DFT results

formula  symmetry  method  lattice constant a [Å]  lattice constant c [Å]  density [g/cm³]  mean distance to the nearest neighbour [Å]  shortest distance from Zr to its first shell of neighbours [Å]  longest distance from Zr to its first shell of neighbours [Å]
HfZr2S3Se3  No. 156  r²SCAN+D3(BJ)  3.712  18.05  5.352  2.595  2.557  2.689